First-principles data

Calculations on Mg$_2$SnSiN$_4$ (space group I$\bar{4}$, no. 82) (-3% (001) biaxial strain, out-of-plane dimension fixed) with DFT-PBEsol yield an average nearest-neighbor distance of 1.851 Å, a shortest bond length from N to its first coordination sphere of 1.741 Å and a longest N bond length in the first coordination shell of 1.741 Å. Calculations on InGaCdO$_4$ (space group R3m, no. 160) (constrained to the InGaZnO$_4$ lattice) with DFT-PBEsol yield an average nearest-neighbor distance of 1.966 Å and a mean distance between the cadmium site and the 4 closest atoms of 2.086 Å. With DFT-PBE, we obtain for BaCaTi2O6 (space group Fm-3m) (on the lattice of BaSrTi2O6) an average nearest-neighbor distance of 2.160 Å and a mean distance between the calcium site and the 12 closest atoms of 2.821 Å. Calculations on BaAl$_2$TiO$_6$ (space group P4/mmm, no. 123) (constrained to the BaAl$_2$HfO$_6$ lattice) with DFT-PBEsol yield an average nearest-neighbor distance of 1.985 Å and a mean distance between the titanium site and the 12 closest atoms of 2.497 Å. With rev-vdW-DF2, we obtain for Sb2ScAlO6 (space group Pmm2) (on the lattice of Sb2TiAlO6) an average nearest-neighbor distance of 1.942 Å and a mean distance between the scandium site and the 5 closest atoms of 2.015 Å. With DFT-PBE, we obtain for ScMnCo (space group Amm2) (+2% biaxial strain in the (100) plane, other dimensions held) (remark: doubtful) an average nearest-neighbor distance of 2.565 Å, a shortest bond length from Mn to its first coordination sphere of 2.356 Å and a longest Mn bond length in the first coordination shell of 2.538 Å. Calculations on Li2BiNbO6 (space group R3) (+1.5% uniaxial strain along [0001], other dimensions held) with DFT-PBEsol yield an average nearest-neighbor distance of 1.977 Å, a shortest bond length from O to its first coordination sphere of 1.930 Å and a longest O bond length in the first coordination shell of 2.369 Å. With DFT-PBEsol, we obtain for Ta$_2$Zr$_3$Al (space group R32, no. 155) (constrained to the Hf$_2$Zr$_3$Al lattice) an average nearest-neighbor distance of 3.056 Å and a mean distance between the tantalum site and the 12 closest atoms of 3.100 Å. With DFT-PBEsol, we obtain for barium zirconate (BaZrO$_3$) (space group P4mm, no. 99) (constrained to the BaTiO$_3$ lattice) an average nearest-neighbor distance of 2.151 Å and a mean distance between the zirconium site and the 6 closest atoms of 1.992 Å. Calculations on LuRu$_3$B$_2$ (space group P6/mmm, no. 191) (+3% (0001) biaxial strain, out-of-plane dimension fixed) with DFT-r2SCAN yield an average nearest-neighbor distance of 2.344 Å, a shortest bond length from Lu to its first coordination sphere of 3.011 Å and a longest Lu bond length in the first coordination shell of 3.238 Å. Calculations on SrCaTi$_2$O$_6$ (space group Amm2, no. 38) with DFT-r2SCAN (remark: doubtful) yield an average nearest-neighbor distance of 2.016 Å and an average distance from the Ca site to the atoms in its nearest-neighbour shell of 2.434 Å. With DFT-PBE, we obtain for Ti$_3$MoSi$_4$ (space group Pm, no. 6) (+3% uniaxial deformation along [010], cell otherwise fixed) an average nearest-neighbor distance of 2.503 Å, a shortest bond length from Mo to its first coordination sphere of 2.556 Å and a longest Mo bond length in the first coordination shell of 2.701 Å. With DFT-PBE, we obtain for calcium sulfate (CaSO$_4$) (space group F$\bar{4}$3m, no. 216) (+2% uniaxial deformation along [111], cell otherwise fixed) an average nearest-neighbor distance of 1.610 Å, a shortest bond length from O to its first coordination sphere of 1.486 Å and a longest O bond length in the first coordination shell of 1.487 Å. Calculations on PbCaZrHfO6 (space group F-43m) (on the lattice of PbCaZrTiO6) with DFT-PBE yield an average nearest-neighbor distance of 2.185 Å and a mean distance between the hafnium site and the 6 closest atoms of 2.014 Å. Calculations on HfZrZn6 (space group I4mm) (on the lattice of HfZrAl6) with DFT-PBEsol yield an average nearest-neighbor distance of 2.759 Å and a mean distance between the zinc site and the 12 closest atoms of 2.891 Å. Calculations on ScAlO3 (space group Cm) (on the lattice of InAlO3) with DFT-r2SCAN yield an average nearest-neighbor distance of 1.915 Å and an average distance from the Sc site to the atoms in its nearest-neighbour shell of 2.108 Å.